Crystal  Symmetry  Case  Theory  Remark  Substitution energy E_sub [eV]
trigonal HfSnPtS6  P3m1, No. 156  point defect Pb_{Sn}, 1 in 4  rVV10  -  1.31
tetragonal V5Se4  I4/m, No. 87  point defect Sb_{V} (12-fold site), 1 in 15  BEEF-vdW  doubtful: it includes the strain energy of another functional's geometry  3.28
2H-zinc sulphide  -  point defect Re_{Zn}, 1 in 24  MACE-MPA-0+D3(BJ) (machine-learned potential)  -  3.71
rhombohedral AlBNP  R3m, No. 160  point defect Cd_{Al}, 1 in 13  rVV10  -  3.12
α-tellurium dioxide  -  point defect Cu_{Te}, 1 in 16  r2SCAN+rVV10  doubtful: it includes the strain energy of another functional's geometry  3.68
MoAl5  C2/c  Fe substituting for Al (next to 9 Al and 3 Mo), 1 in 30  hybrid DFT (HSE06)  doubtful: it includes the strain energy of another functional's geometry  0.10
trigonal Bi3TeS2  P-3m1, No. 164  point defect P_{S} (6-fold site), 1 in 12  MACE-MPA-0+D3(BJ) (machine-learned potential)  -  1.28
cubic Ti2Rh6B  Fm-3m, No. 225  point defect Nb_{Ti}, 1 in 8  DFT (r2SCAN)  -  0.61